First-principles data

Crystal  Symmetry  Functional  Ca quadrupolar coupling magnitude [MHz]  Highest Ca NQR frequency [MHz]
Au2Ca2Ba  #139  r2SCAN  0.261  0.056